Simulation summary

## alpha-alumina (R-3c, No. 167), point defect Ge_Al, charge -2, spin 1/2, about C3 symmetry, nucleus: Al with 6 O at 1.84 to 2.00 Å, 4.52 Å from the atom with the most spin, mean of 3 alike
PBEsol on HSE06 geometries results
remark: this charge is never the stable one
aluminum-27 nuclear quadrupole coupling eQV_zz/h: 2.34 MHz
spin-up minus spin-down electron count in the atom's Voronoi cell: 0.003 electrons